[Pb(H2PO4)(H2O)4]⁺ cation in water, roughly square pyramidal, singlet, ligand bound by 1 phosphoryl O, protonated at phosphoryl O ×2; ligand, in any protonation state: phosphate
functional: ωB97M-V/SMD//B3LYP-D4 with no outer waters
Wiberg bond order from Pb to the ligand's phosphoryl O: 0.34
smallest WBI between Pb and a coordinated water molecule: 0.20
Pb–H₂O Wiberg bond order (highest value): 0.22